Q: What does DFT-LDA give for monoclinic Nb4CN3 (No. 8)?
A: The energy of formation is -1.3 eV/atom.

Task: estimate the GGA-PBEsol result for SnSi3C2Ge2 (P3m1) (remark: doubtful: it includes the strain energy of another functional's geometry).
Answer: energy of formation 0.1 eV/atom